Simulation summary

formula, space group, case, theory, theoretical smallest valence-to-conduction band gap at the same k-point [eV]
SnSi₂(100) slab, I4₁/amd, H-terminated 4.1 Å slab, HSEsol, 2.004